Calculated properties

Task: estimate the r2SCAN+D3(BJ) result for CdMgSrAs$_2$O$_8$ (R3, no. 146).
Answer: calculated bandgap 3.4 eV

Q: What does DFT (r2SCAN) give for ZnLiNaSiSe$_4$ (Pc, no. 7)?
A: The calculated bandgap is 2.9 eV.

Task: estimate the hybrid DFT (HSE06) result for MgBaPO$_4$F (C2/c, no. 15).
Answer: calculated bandgap 7.0 eV

Q: What does GW (G₀W₀@r2SCAN) give for NaYF$_4$ (sodium yttrium tetrafluoride) (P4/mmm, no. 123)?
A: The calculated bandgap is 10.8 eV.